1. Ca4KSb3 (No. 123): MS0 E_f -0.80 eV/atom
2. RbBaBi (P4/nmm): GGA-PBEsol calculated lowest direct band-gap energy E_dir 0.570 eV
3. W2MoPd (P4/mmm): r²SCAN lowest zone-centre optic mode frequency (negative when imaginary) 118.3 cm-1
4. CNNbTa (No. 51): OFR2 E_f -0.98 eV/atom